Simulation summary

Crystal & Symmetry & Functional & Remark & Result \\
\hline
Ag2PtF6 & R-3 & HSE06 & doubtful: it relaxed to a cell whose proportions differ from the given one's by over 8% & energy of formation -1.38 eV per atom \\
LaMnSi3 & Fmm2 & r²SCAN & - & density of states within about 0.4 eV of the Fermi level 0.635 states/eV per atom \\